Computed values

Compound & Space group & Theory & Remark & Formation energy referenced to the Pm-3m phases of RbMgF3 and NaMgF3 [meV/atom] \\
\hline
RbNa3Mg4F12 & Im-3m & PBE & doubtful: the cell and its end members may not have kept one structure & 4.816 \\
Rb3NaMg4F12 & Im-3m & vdW-DF-cx & doubtful: it includes the strain energy of another functional's geometry & 4.326 \\